Computed values

[ωB97M-V//ωB97X-D3(BJ)] gas-phase dissociation SiH2(vinyl)⁺ → SiH(vinyl) + H⁺ (remark: not checked against measurements): dissociation energy at 0 K = 9.13 eV